Q: What does HSE03 give for a two-dimensional crystal of Al2SeTe [R3m] (thickness 1 layer) (remark: doubtful)?
A: The CBM depth below vacuum is 3.49 eV.

Q: What does HSE06 give for a two-dimensional crystal of Ge2SeTe?
A: The CBM depth below vacuum is 3.25 eV.

Task: estimate the r2SCAN result for the (11-20) surface of ZnHgSeTe [R3m] (6.4 Å film).
Answer: CBM depth below vacuum 4.00 eV

Task: estimate the PBE+D3(BJ) result for a Mg2S5Zn3(11-20) slab [R3m] (t_film = 7.7 Å).
Answer: CBM depth below vacuum 3.30 eV

Q: What does PBEsol give for a CdO2Pd(110) slab [Pmna] (t_film = 5.3 Å)?
A: The CBM depth below vacuum is 4.45 eV.

Q: What does PBEsol give for a two-dimensional crystal of BaF4I4Sr3 (remark: doubtful)?
A: The CBM depth below vacuum is 2.44 eV.

Task: estimate the PBEsol result for the (010) surface of NbVO5 [Cm] (5.6 Å film).
Answer: CBM depth below vacuum 4.81 eV

Q: What does PBEsol give for an orthorhombic magnesium silicon nitride(100) slab [Pna21] (t_film = 10.6 Å)?
A: The CBM depth below vacuum is 2.63 eV.

Q: What does RPBE give for a rhombohedral germanium telluride(11-20) slab (t_film = 4.2 Å)?
A: The CBM depth below vacuum is 3.94 eV.
Measurements on GeTe (R3m) find an electron affinity of 4.2 eV (2e+20 carriers per cm³, from Al-Al2O3-GeTe junction, tunnelling).

Task: estimate the HSEsol result for an indium nitride(11-20) slab (t_film = 3.6 Å).
Answer: CBM depth below vacuum 4.18 eV
In experiments on InN (P63mc), the electron affinity is 5.8 eV.

Q: What does PBEsol give for a tetragonal zirconium dioxide(100) slab (t_film = 5.4 Å)?
A: The CBM depth below vacuum is 2.17 eV.
Experiment gives ZrO2 (phase not stated) an electron affinity of 2.07 eV.

Q: What does PBEsol give for an ilmenite-type potassium metaantimonate(11-20) slab (t_film = 5.5 Å)?
A: The CBM depth below vacuum is 3.50 eV.

Q: What does LAK give for a two-dimensional crystal of S4SnZr [C2/m] (2 ML)?
A: The CBM depth below vacuum is 6.18 eV.

Task: estimate the r2SCAN result for a Sb4SeTe5(010) slab [C2/m] (t_film = 4.2 Å).
Answer: CBM depth below vacuum 3.55 eV

Q: What does PBE give for a CdSe2Zn(11-20) slab [P3m1] (t_film = 8.4 Å)?
A: The CBM depth below vacuum is 4.13 eV.

Task: estimate the LDA result for a sheet of CuCl [P42/ncm] (3 layers).
Answer: CBM depth below vacuum 3.93 eV

Q: What does r2SCAN+rVV10 give for a sheet of Janus SnSSe [P3m1] (4 layers) (remark: doubtful)?
A: The CBM depth below vacuum is 6.05 eV.

Task: estimate the PBEsol result for a brookite titanium dioxide(010) slab (t_film = 4.6 Å).
Answer: CBM depth below vacuum 4.72 eV
Experiment gives TiO2 (phase not stated) an electron affinity of 3.9 eV.

Task: estimate the PBEsol result for a CGeSi2(11-20) slab [R3m] (t_film = 3.4 Å).
Answer: CBM depth below vacuum 4.23 eV

Q: What does HSE06@PBE give for a zinc germanate(110) slab [I-42d] (t_film = 10.1 Å)?
A: The CBM depth below vacuum is 5.83 eV.

Task: estimate the PBEsol result for an In2SSe(100) slab [Pmn21] (t_film = 8.1 Å).
Answer: CBM depth below vacuum 4.54 eV

Task: estimate the PBE result for the (010) surface of YIn2Cu3O6 [C2/m] (5.1 Å film).
Answer: CBM depth below vacuum 3.89 eV

Q: What does PBE+D4 give for an indium(III) oxide(110) slab [C2/m] (t_film = 12.7 Å)?
A: The CBM depth below vacuum is 4.96 eV.
In experiments on In2O3 (Ia-3), the electron affinity is 4.45 eV.

Q: What does PBE+D3(BJ) give for a two-dimensional crystal of GaInS2 [R3m] (thickness 1 layer) (remark: doubtful)?
A: The CBM depth below vacuum is 4.24 eV.